First-principles data

Compound & System & Functional & Scissile Co–C bond distance [angstrom] & Mayer bond order of the reaction's scissile Co–C bond & Scissile H–N bond distance [angstrom] & Mayer bond order of the reaction's scissile H–N bond & r(Co–N) for the bond made in the reaction [angstrom] & Mayer bond order of the Co–N bond formed in the reaction \\
\hline
product complex of the gas-phase protonolysis Co(CH$_{2}$CHCH$_{2}$)(CO)$_{3}$ + HN(CH$_{3}$)$_{2}$ → Co(N(CH$_{3}$)$_{2}$)(CO)$_{3}$ + CH$_{3}$CHCH$_{2}$ & singlet state & ωB97X-V & 2.13 & 1.08 & 4.31 & 0.00 & 1.98 & 0.76 \\